Formula  Symmetry  Functional  Result
Ba2LaSbO6  R-3, no. 148  PBEsol  calculated density 6.59 g/cm³
Ca2VN3  P-1, no. 2  r2SCAN+rVV10  enthalpy of formation -1.4 eV/atom
LuNbC2  R-3m  PBEsol, quasi-harmonic to first order  PBEsol coefficient of linear thermal expansion (CLTE) at 300 K, averaged over the three axes 6.9 ppm/°C; average αL (PBEsol, 300–1000 K) 8.1 ppm/°C; Grüneisen γ (PBEsol, 300 K) 1.79; PBEsol thermal pressure coefficient at 300 K 4.63 MPa/K
TlTaTe2  P-6m2, no. 187  r2SCAN  calculated density 9.43 g/cm³; energy above the lowest-energy combination of other phases 82 meV/atom; energy of cohesion 3.96 eV/atom; DOS at EF 0.677 per eV per atom